Computed values

formula  symmetry  system  theory  remark  result
zinc-blende GaP  F-43m  vacant P site complexed with a Si dopant on a Ga site, charge +1, spin 1/2, about Cs symmetry, nucleus: P with 1 Si at 2.29 Å and 3 Ga at 2.39 Å, 2.29 Å from the atom with the most spin  r2SCAN on HSE06 geometries  this charge is never the stable one  ∫(ρ↑ − ρ↓) dV over the atom's Voronoi cell 0.037 electrons
ferroelectric orthorhombic HfO<sub>2</sub>  -  H at an interstitial site complexed with a Ta dopant on a Hf site, C1-symmetric defect with net charge 0  PBEsol at r2SCAN's lattice  -  length of the defect's H-Ta bond 1.796 angstrom
Si<sub>0.5</sub>Ge<sub>0.5</sub>(100) with Si–OH and Ge–H on every dimer, alternating sides along the dimer row  -  O atom (bonded to Ru, and to Si of the surface; one of 2 alike) of intact adsorbed RuO4, 0.82 nm⁻² coverage  PBEsol ΔSCF on r2SCAN+rVV10 geometries  its lab check passed, but had no case like this; one random arrangement of the alloy; at best metastable, as a reacted form is lower; a bond of the surface opens; less sure, as electrons probably drifted into a level that the hole pulls down  O 1s binding energy (referenced to the vacuum level of the adsorbate-free surface, calibrated to one measured line) 535.04 eV
O DB with two Al back bonds near the amorphous Al<sub>2</sub>O<sub>3</sub>/monolayer MoS<sub>2</sub> interface  -  1.2 Å deep in a-Al<sub>2</sub>O<sub>3</sub>, measured from interface 1  HSE06+D3(BJ)  one site in one model; a metastable level; the defect moves or rebonds away from this site; includes a wider rearrangement of the stack; not converged with the cell's size; its depth differs with its charge; this method missed its lab check; includes rebonding  configuration coordinate displacement ΔQ for the +1/0 transition 7.2 amu^½ Å
the reaction Al(CH3CH(CH2)CH3)(CH3O)* → Al(CH3CH(CH2)CH3)* + CH3O* on Al-terminated D023-ZrAl3(110)  -  -  RPBE//rev-vdW-DF2  -  energy barrier for the surface reaction from the adsorbed initial state 0.64 eV
atomic S on the Si-terminated hexagonal MoSi2(10-11) surface  -  1.4 S atoms/nm², most stable site  r2SCAN+rVV10 on rescaled rev-vdW-DF2 geometries  the same calculation in rev-vdW-DF2 missed its lab check on pure metals  E<sub>ads</sub>(S) vs. H<sub>2</sub>S(g) − H<sub>2</sub>(g) (exothermic if < 0) -1.60 eV
IrO(CH<sub>2</sub>CHCHCH<sub>2</sub>)* → Ir(CH<sub>2</sub>CHCHCH<sub>2</sub>)* + O* on Ir(100)  -  -  r2SCAN+rVV10//rev-vdW-DF2  this method puts whole depositions too far uphill  reaction energy with each species adsorbed separately -0.21 eV
B incorporated on the Si sublattice where Si-terminated NiSi<sub>2</sub>(111) meets Ta-terminated WC-type TaN(0001) in a coincidence lattice  -  solute coverage 1 atom per 0.88 nm², 7:12 coincidence cell, 10.9° rotation, TaN strained -1% and -1%  RPBE  the same calculation in r2SCAN missed its lab check; an idealized interface, with no sites tried inside the TaN; the conductor would break within itself first  solute-induced change in the work of separation per solute atom in the Rice-Wang model, solute on the TaN side after fracture (negative = embrittling) 0.17 eV
InAlP2 (P-4m2) with Cd on 6.25% of the Al sites (6.8×10²⁰ cm⁻³)  -  ordered alloy, periodic array of neutral dopants, at the undoped r2SCAN lattice, no spin-orbit coupling  LAK on r2SCAN geometries  not checked against measurements  shift of the valence band maximum on doping, referenced to the host atomic cores 0.078 eV; VBM spectral weight 93 %; percentage contribution of cadmium to the valence band maximum (VBM) 2.1 %; ΔE<sub>CBM</sub> (doped minus undoped, host cores aligned) 0.059 eV; Bloch spectral weight of the CB edge 97 %; Cd character at the bottom of the conduction band 1.0 %
cubic Y<sub>2</sub>O<sub>3</sub>  Ia-3  Hf dopant on an Y site complexed with an Al dopant on an Y site, charge 0, spin 1/2, on the Y site with 6 O at a mean 2.28 Å and the Y site with 6 O at a mean 2.28 Å, about C1 symmetry, nucleus: Y with 6 O at 2.26 to 2.35 Å, 3.8 Å from the atom with the most spin  HSE06  -  ∫(ρ↑ − ρ↓) dV over the atom's Voronoi cell 0.121 electrons; l = 0 projected spin population in the atom's PAW sphere 0.005 electrons; local p-channel spin population (PAW-sphere projection) 0.019 electrons; d-orbital spin population in the atom's PAW sphere 0.053 electrons; N<sub>f</sub>↑ − N<sub>f</sub>↓ in the atom's PAW sphere 0.004 electrons
tetragonal TiSrO<sub>3</sub>  -  Au dopant on a Ti site, N↑ − N↓ equivalent to 0 μB at q = -1 and 1 μB at q = -2  HSE06  one charge is never the lowest (negative U); depends on the cell's size; may include a distortion of the host itself; such barriers missed their lab check, and real ones can be far lower  E<sub>b</sub>,n (classical, CC diagram, q = -1 before capture) 0.04 eV; Marcus electron-capture barrier, q = -1 0.03 eV; E<sub>b</sub> (Marcus), hole capture, q = -2 0.31 eV
gaseous BMe2I  -  name: iododimethylborane  binary-encounter-Bethe (BEB) theory on G0W0 levels//ωB97X-D3(BJ)  not checked against measurements  k<sub>iz</sub> (Maxwellian, T<sub>e</sub> = 2 eV) 5.3e-16 m³/s; k<sub>iz</sub> (Maxwellian, T<sub>e</sub> = 3 eV) 3.9e-15 m³/s; k<sub>iz</sub> (Maxwellian, T<sub>e</sub> = 5 eV) 2.3e-14 m³/s; k<sub>iz</sub> (Maxwellian, T<sub>e</sub> = 10 eV) 1.1e-13 m³/s
adsorbate-free Mo(110)  -  band of the bend of CH bonded to two C and Mo (the 5th highest in wavenumber of 6 such; one mode per cell) at the reacting site after the step aniline → NHPh* + H* (aniline dissociates at a bond to H), in-plane cell area of 1.1 nm²  rev-vdW-DF2  such values missed their lab check in r2SCAN+rVV10; the product may have lower forms  harmonic wavenumber 788 cm-1
cubic InP  F-43m  H at an interstitial site complexed with a N dopant on a P site, trigonal C_3v center, charge q = +1  HSE06 at r2SCAN's lattice  -  H–N bond length at the defect (64-site supercell, single k-point) 1.023 angstrom
bare C54-TiSi2(001)  -  C atom (bonded to 2 H, and to 2 Si and Ti of the surface) of intact adsorbed CH2, coverage 0.64 per nm²  r2SCAN on r2SCAN+rVV10 geometries  the thin slab distorts; the surface is metastable, as it has a lower form  C Bader charge (ground state) -1.36 e; final-state Bader charge of C, including the core-hole charge -1.68 e; Bader electrons gained by the adsorbate upon core-hole creation (overestimates the charge transfer) 0.56
the reaction Al(C2H5)* → Al* + C2H5* on Al/Cu-terminated η2-CuAl(001) (axes b < c < a)  -  -  harmonic transition-state theory on r2SCAN+rVV10//rev-vdW-DF2  the same calculation in rev-vdW-DF2 missed its lab check on barriers  log10 k<sub>f</sub>(200 °C) in s⁻¹ 8.3; log10 k<sub>f</sub>(300 °C) in s⁻¹ 8.9; log10 k<sub>f</sub>(400 °C) in s⁻¹ 9.4; log10 of the site-normalized backward rate constant in s⁻¹ at unit coverages, 300 °C 7.8